First-principles data

SrRh6Sn3Si in P-6m2; DFT (r2SCAN); maximum ρλ over the transport axes: 25.2 ×10⁻¹⁶ Ω m²
SnSi23 in #223; DFT (r2SCAN); elastic constant C11: 142 GPa; elastic constant C12: 53.8 GPa; elastic constant C44: 53.3 GPa